{"formula": "CaRh2P2", "sg": "I4/mmm", "case": "Au substituting for Rh, 1 in 10", "xc": "r²SCAN", "lattice constant a [Å]": 4.038, "lattice constant c [Å]": 9.713, "mean distance from the doped site to its 4 nearest neighbours [Å]": 2.544, "change in volume per atom [%]": 1.626}
{"formula": "MnAl", "sg": "P4/mmm", "experimental value": "MnAl (τ, P4/mmm): ordered moment = 1.94 μB (for Mn)", "xc": "GGA-PBEsol", "density of states within about 0.4 eV of the Fermi level [states/eV per atom]": 0.597, "spin polarisation near the Fermi level [%]": -40.50, "largest spin moment on one atom [μB]": 2.281}
{"formula": "Cs2In2As2O", "sg": "C2/m", "xc": "HSE06", "computed band gap [eV]": 1.65}
{"formula": "PtNiS4", "sg": "P2/m", "case": "sheet, 1 layer", "xc": "MACE-MPA-0 (machine-learned potential)", "remark": "doubtful: it includes the strain energy of another functional's geometry", "formation energy [eV/atom]": -0.26}
{"formula": "TaPd2Cu", "sg": "P4/mmm", "xc": "N12", "volume [Å³/atom]": 14.6}
{"formula": "PuOF", "sg": "P4/nmm, no. 129", "xc": "r²SCAN", "remark": "doubtful", "density of states within about 0.4 eV of the Fermi level [states/eV per atom]": 1.032, "spin polarisation near the Fermi level [%]": 100}
{"formula": "Bi2S2Se", "case": "isolated sheet", "xc": "HSE06", "electron affinity [eV]": 5.22}
{"formula": "HgB2C8N8", "sg": "P-3m1, no. 164", "case": "isolated sheet, 2 layers thick", "xc": "HSE06+D3", "ionization potential [eV]": 10.71}
{"formula": "Li2RaGeSe4", "sg": "I-42m, no. 121", "xc": "PET-MAD-S 1.6 (machine-learned potential)", "volume [Å³/atom]": 27.4}
{"formula": "Li3SmBi2", "sg": "P-3m1, no. 164", "xc": "GGA-PBEsol", "formation energy [eV/atom]": -0.70}
{"formula": "T2-Ta5B2Si", "sg": "I4/mcm", "case": "neutral Ta vacancy (9-fold site), 32-atom cell, from the pure elements", "xc": "PET-MAD-S 1.6 (machine-learned potential)", "formation energy [eV]": 4.29}
{"formula": "KAsF6", "sg": "R-3m", "case": "(11-20) surface, 15.0 Å film", "xc": "WC", "ionization potential [eV]": 9.45}
{"formula": "HfZr2Ti3N6", "sg": "P2/m", "case": "neutral Ti vacancy (site 1 of 2), 24-atom cell, from the pure elements", "xc": "r²SCAN", "formation energy [eV]": 2.17}
{"formula": "LaCoBN", "sg": "P4/nmm, no. 129", "xc": "MACE-MPA-0 (machine-learned potential)", "lowest optical phonon at the zone centre (negative if imaginary) [cm⁻¹]": 97.99}
{"formula": "ordered Zr0.75Ti0.25As", "sg": "P3m1, no. 156", "xc": "r²SCAN", "density of states within about 0.4 eV of the Fermi level [states/eV per atom]": 0.399}
{"formula": "ordered Ga0.25Al0.75P0.5As0.5(11-20) surface", "sg": "P3m1, no. 156", "case": "d_slab = 7.9 Å", "xc": "GGA-PBEsol", "ionization potential [eV]": 5.57}
{"formula": "HfZr2S2Te2Se2", "sg": "Cm", "xc": "HSE06+D3(BJ)", "density of states within about 0.4 eV of the Fermi level [states/eV per atom]": 0.114}
{"formula": "Sc2SbTe(11-20) surface", "sg": "R-3m, no. 166", "case": "d_slab = 6.2 Å", "xc": "GGA-PBEsol", "work function [eV]": 3.79}
{"formula": "MgZn2O3", "sg": "Pm, no. 6", "case": "neutral Mg vacancy (V(Mg)) (site 2 of 2), 24-atom supercell", "xc": "r²SCAN+D3(BJ)", "net spin moment of the cell [μB]": 2, "largest spin moment on one atom [μB]": 0.433}
{"formula": "Bi2O2Se(001) surface", "sg": "C2/c, no. 15", "case": "d_slab = 5.7 Å", "xc": "GGA-PBEsol", "surface energy [J/m2]": 0.49}
{"formula": "NbWS3Se", "sg": "P2_1/m, no. 11", "case": "isolated sheet, 1L nanosheet", "xc": "LDA", "remark": "doubtful", "work function [eV]": 6.11}
{"formula": "ordered PbSe0.4Te0.6(100) surface", "sg": "Immm, no. 71", "case": "d_slab = 8.9 Å", "xc": "r²SCAN", "remark": "doubtful: the cells may differ in a second way, such as a distortion that only some of them made, so their differences needn't come from the stated change", "ionization potential [eV]": 4.77}
{"formula": "Sr3Cd4La", "sg": "P4/mmm, no. 123", "xc": "GGA-PBEsol", "volume [Å³/atom]": 30.7}
{"formula": "ordered Cd0.4Zn0.6S0.8Se0.2(100) surface", "sg": "Imm2, no. 44", "case": "d_slab = 3.9 Å", "xc": "GGA-PBEsol", "surface energy [J/m2]": 0.37}
{"formula": "TiTa2NbC4", "sg": "P4mm", "case": "(110) surface, 8.8 Å film", "xc": "r²SCAN", "remark": "doubtful", "work function [eV]": 3.52}
{"formula": "KAuSe(010) surface", "sg": "Cmcm, no. 63", "case": "d_slab = 12.2 Å", "xc": "GGA-PBEsol", "computed band gap [eV]": 1.84}
{"formula": "Mg6ZnGa", "sg": "Amm2, no. 38", "case": "Cd atom occupying a Ga lattice site (Cd(Ga)), 1 out of 8", "xc": "HSE06", "remark": "doubtful", "substitution energy [eV]": -0.10}
{"formula": "Sr2PdZn", "sg": "R3m, no. 160", "xc": "SevenNet-0 (machine-learned potential)", "bulk modulus [GPa]": 16}
{"formula": "skutterudite EuFe4Sb12", "xc": "GGA-PBEsol", "remark": "not the ground state", "density of states within about 0.4 eV of the Fermi level [states/eV per atom]": 1.096, "spin polarisation near the Fermi level [%]": 9.35, "largest spin moment on one atom [μB]": 6.762}
{"formula": "Zn2PSb2As", "sg": "Cc", "xc": "HSE06", "remark": "doubtful", "computed band gap [eV]": 0.31}
{"formula": "In2SnS(110) surface", "sg": "I-42d, no. 122", "case": "d_slab = 6.6 Å", "xc": "HSE06", "computed smallest direct gap [eV]": 0.710}
{"formula": "Cu2Ni4Pd", "sg": "Cm, no. 8", "xc": "r²SCAN", "spin polarisation near the Fermi level [%]": -66.70, "largest spin moment on one atom [μB]": 0.716, "energy of mixing from Cu2Pd5 and Cu2Ni5 in the C2/m structure [meV/atom]": 21.25}